Task: estimate the transition-state theory on rev-vdW-DF2//r2SCAN+rVV10 (no better than guessing on published processes) result for the initial uptake of tricarbonyl(cycloheptatriene)molybdenum after the inhibitor butylphosphonic acid (100 Pa; a full layer wherever it stays) on clean Mo(110) compared with amorphous SiO2 with an OH density of 4.1 nm⁻² (precursor at 10 Pa) (remark: this method missed its lab check on sticking probabilities; first steps on ideal surfaces, not a film's selectivity; one patch of a glass that a learned potential made; the slab has a lower form; this approach missed its lab check on selectivity; uptake on Mo(110) is rough; uptake on SiO2 is rough).
Answer: base-10 logarithm of the uptake rate on Mo(110) relative to SiO2 at 150 °C -52.3 and base-10 logarithm of the uptake rate on Mo(110) relative to SiO2 at 250 °C -43.1